DFT results

crystal & space group & theory & result \\
\hline
MgCd$_2$Zn$_3$O$_6$ & #156 & PET-OMat-S (machine-learned potential) & G$_{Hill}$ 33.67 GPa; Hill Young's modulus E$_H$ 91.53 GPa; second-order elastic constant C$_{11}$ 150.5 GPa; second-order elastic constant C$_{12}$ 83.59 GPa; second-order elastic constant C$_{13}$ 82.84 GPa; second-order elastic constant C$_{33}$ 180.0 GPa \\
Mg$_2$MnSe$_3$ & #12 & PET-OMat-S (machine-learned potential) & G$_{Hill}$ 38.86 GPa; Hill Young's modulus E$_H$ 97.21 GPa; Poisson's ratio (Hill) 0.251; longitudinal sound velocity v$_l$ (polycrystalline) 5.066 km s⁻¹; transverse wave speed c$_T$ in a polycrystalline solid 2.921 km s⁻¹; Debye temperature from elastic constants 351.7 K \\